DFT results

| compound | method | activation barrier from the adsorbed reactant [eV] |
|---|---|---|
| breakdown of CH3NH already adsorbed on molybdenum (321) into CH3* and NH* | RPBE//rev-vdW-DF2 | 1.58 |